crystal; space group; theory; lowest zone-center optical phonon frequency (negative if imaginary) [cm⁻¹]
Li2O; Pn-3m; SevenNet-0 (machine-learned potential); -76.78
Li5ClBr4; I4/mmm; SevenNet-l3i5 (machine-learned potential); -44.11